| formula | symmetry | functional | remark | energy of mixing from In3GaSe3S and In3GaTe3S in the R3m structure [meV/atom] |
|---|---|---|---|---|
| In6Ga2Te5SeS2 | Cm | PBEsol+D3 | doubtful: it includes the strain energy of another functional's geometry | 12.76 |